- aluminium tantalate (space group P-4m2, tetragonal), at 12 GPa: PW91 theoretical smallest direct gap 3.167 eV
- ordered AlAs0.5P0.5 (space group P21/m, monoclinic): HSE06@PBE theoretical smallest direct gap 0.962 eV
- lithium calcium germanate (space group I-42m, tetragonal), (001) biaxial strain, ε_∥ = -1.5%, ε_⊥ = 0: DFT-PBEsol theoretical smallest direct gap 4.536 eV
- Al3In2Sc3N8 (space group Cm, monoclinic), Cm configuration, 50% heteroatomic pairs: HSEsol theoretical smallest direct gap 2.824 eV
- ordered Sn0.25Ge0.75Te (space group Cm, monoclinic): PBE0 theoretical smallest direct gap 1.437 eV
- rutile stannic oxide: GW (G₀W₀@PBE) theoretical smallest direct gap 1.966 eV; vs measured: band gap = 3.5 eV (n-type electrode)
- ZrSi7C8 (space group P3m1): B3LYP theoretical smallest direct gap 2.314 eV
- Ta3LaO9 (space group C2/m, monoclinic), uniaxial ε_[010] = +2%, ε_⊥ = 0: DFT (r2SCAN) theoretical smallest direct gap 2.912 eV